Q: What does r2SCAN+rVV10 give for ZrSeSI2 (P-1, #2)?
A: The Vzz at the S nucleus is 19.2 ×10²¹ V/m², the EFG asymmetry parameter η at the S site is 0.01, the magnitude of CQ(S) is 32.3 MHz and the maximum sulfur nuclear quadrupole resonance (NQR) frequency is 16.1 MHz.

Q: What does r²SCAN give for CuScF5 (C2/c, #15)?
A: The total magnetic moment per atom is 0.00 μ_B/atom.

Q: What does r²SCAN give for Sr8Ru3N8 (C2/m, #12)?
A: The stiffness coefficient c44 is 36.1 GPa, the stiffness coefficient c55 is 30.3 GPa, the stiffness coefficient c66 is 34.0 GPa, the stiffness coefficient c15 is 14.8 GPa, the stiffness coefficient c25 is -6.6 GPa and the stiffness coefficient c35 is 6.2 GPa.

Task: estimate the r2SCAN+rVV10 shifted to the HSE06 gap result for GaAlS3 (C2/m, #12).
Answer: index of refraction at 589 nm along a principal axis tilted 26° from a 2.35, n (E ∥ b, λ = 589 nm) 2.47 and refractive index (589 nm, 31° from c) 2.50

Q: What does r2SCAN+rVV10 give for C9H10AgNO2 (P21, #4)?
A: The stiffness coefficient c11 is 88.3 GPa, the stiffness coefficient c12 is 13.5 GPa, the stiffness coefficient c13 is 8.7 GPa, the stiffness coefficient c22 is 21.0 GPa, the stiffness coefficient c23 is 14.2 GPa and the stiffness coefficient c33 is 18.5 GPa.

Q: What does r2SCAN+U give for Rb2AgCoO4 (Amm2, #38)?
A: The Vzz at the Ag nucleus is -6.49 ×10²¹ V/m², the EFG asymmetry parameter η at the Ag site is 0.31, the Vzz at the Co nucleus is 14.7 ×10²¹ V/m², the EFG asymmetry parameter η at the Co site is 0.07, the magnitude of CQ(Co) is 149 MHz and the maximum cobalt nuclear quadrupole resonance (NQR) frequency is 31.9 MHz.

Task: estimate the r2SCAN+rVV10 shifted to the HSE06 gap result for LiVP2Se6 (C2, #5).
Answer: refractive index extrapolated to infinite wavelength 2.70, ε∞ 7.32, real refractive index (589 nm) 2.92, Δn (long-wavelength limit) 0.386, 589 nm birefringence 0.434 and photon energy at which the direct absorption coefficient reaches 1 μm⁻¹ 1.56 eV

Task: estimate the r²SCAN result for Sr2Au4InGa3 (P-4m2).
Answer: spectral extent of optical hyperbolicity 0.00 eV and interband ε2 averaged over 800–2500 nm 36